Computed values

compound; symmetry; case; method; remark; energy of substitution [eV]
Zr4PtPd3Si4; Pm; V substituting for Zr (site 2 of 4), 1 in 8; PET-OMat-S (machine-learned potential); -; 1.76
Sn3TiS8; R-3m; Nb_{Sn}, 1 out of 12; PET-MAD-S 1.6 (machine-learned potential); -; -1.99
InGa5N6; P3m1; O substituting for N (site 1 of 6), 1 in 18; WC; doubtful: it includes the strain energy of another functional's geometry; -0.76
In3As2Sb; P1; Cd substituting for In (site 6 of 6), 1 in 12; PET-MAD-S 1.6 (machine-learned potential); -; 0.64
YB2C2; P4/mbm; La substituting for Y, 1 in 8; rev-vdW-DF2; doubtful: it includes the strain energy of another functional's geometry; 0.56
GaCu6Ti; P4/mmm; Hg_{Ga}, 1 out of 4; SevenNet-0 (machine-learned potential); -; 1.14
Li3BS3; Pnma; Be_{B}, 1 out of 4; PET-OMat-S (machine-learned potential); -; 0.08
NbMoS3Se; P3m1; Te substituting for S (site 2 of 3), 1 in 12; PBE+D3(BJ); -; 0.99
Ge3Si3N8; P-6; O substituting for N (next to 3 Ge), 1 in 16; optB86b-vdW; doubtful: it includes the strain energy of another functional's geometry; -0.24
LiCl; Immm; S_{Cl}, +1.5% biaxial strain in the (110) plane, 1/27 doping; PET-OMat-S (machine-learned potential); -; 2.53
BiThSe; P4/nmm; Y_{Th}, 1 out of 8; PET-MAD-S 1.6 (machine-learned potential); -; -0.50
Hf2ZrS5Se; P3m1; Cl substituting for Se, 1 in 4; DFT-LDA; doubtful: it includes the strain energy of another functional's geometry; -0.97
MgTe; Cmc21; As_{Te}, +1.5% biaxial strain in the (10-10) plane, 1/16 doping; MACE-MPA-0 (machine-learned potential); -; 0.93
MoWGeSi3; P4mm; Nb_{Mo}, 1 out of 4; r²SCAN; -; 0.02
La2Pt3AuSi4; C2; Al substituting for Si (site 1 of 2), 1 in 12; r2SCAN+D3(BJ); doubtful: it includes the strain energy of another functional's geometry; -0.32
ordered Sn0.1Ge0.9; Cm; P_{Ge} (site 8 of 9), 1 out of 27; r²SCAN; doubtful: it includes the strain energy of another functional's geometry; 0.70
AlGaIn5N7; Cm; As_{N} (site 2 of 7), 1 out of 21; SevenNet-0 (machine-learned potential); -; 1.69
LiF; -; H_{F}, 1 out of 27; SevenNet-0 (machine-learned potential); -; 4.89
YNiAl; P31m; Cu substituting for Ni (9-fold site), 1 in 9; rSCAN; doubtful: it includes the strain energy of another functional's geometry; 0.32
Sn2Si3C4Ge; P3m1; P_{C} (next to 3 Si and 1 Sn), 1 out of 16; GGA-PBEsol; doubtful: it includes the strain energy of another functional's geometry; -0.69
HfSe2; -; Bi substituting for Hf in a sheet, 1 in 12; SevenNet-0 (machine-learned potential); -; 3.29
SnSiTe; P4/nmm; P_{Te}, 1 out of 8; r2SCAN+rVV10; -; 0.87
Ti2CO; R-3m; F_{O}, 1 out of 7; GGA-PBEsol; -; 1.51
Al6Ag; C2/m; Zn_{Ag}, 1 out of 4; DFT-LDA; doubtful: it includes the strain energy of another functional's geometry; 0.09